According to DFT (r2SCAN), FePt5Cu4 in P4/mmm has a sizes of spin moments (with spin-orbit coupling, Fe) of 3.33 μB.